DFT results

Compound & Space group & Theory & Volume [Å³ per atom] \\
\hline
SSeW & R3m & r2SCAN & 20.3 \\
AgAl$_2$LiO$_8$Zn$_4$ & P2$_1$ & r2SCAN & 11.6 \\
NbRu$_2$Y & Fm$\bar{3}$m & r2SCAN & 17.3 \\
Ga2AlN3 & I-4m2 & r2SCAN & 11.1 \\
Cl$_8$LiO$_4$ScU$_2$ & C2/m & r2SCAN+rVV10 & 22.1 \\
Co$_7$Ga$_{16}$Ti & I4/mmm & r2SCAN & 15.3 \\
CaGa$_2$Rh$_2$ & Fddd & r2SCAN & 19.2 \\
BaGeLi$_2$S$_4$ & I$\bar{4}$2m & r2SCAN & 22.6 \\
BaOTeZn & Cmcm & r2SCAN & 23.7 \\
As$_2$Ca$_2$Cs$_5$ & I4/mmm & r2SCAN+rVV10 & 55.8 \\
KLaTeSe & R3m & r2SCAN+rVV10 & 35.0 \\
B$_{64}$CrHf$_{15}$Mg$_{15}$Na & P6/mmm & r2SCAN & 9.8 \\
AuVO4 & C2/c & r2SCAN & 15.4 \\
Ge$_2$Mo$_3$Si$_4$ & I4/mmm & r2SCAN & 13.9 \\
Hf$_3$N$_{40}$NbZn$_{19}$Zr$_{16}$ & Cm & r2SCAN & 12.3 \\
B$_{16}$Cu$_{15}$HOSe$_{31}$ & P1 & r2SCANh & 16.8 \\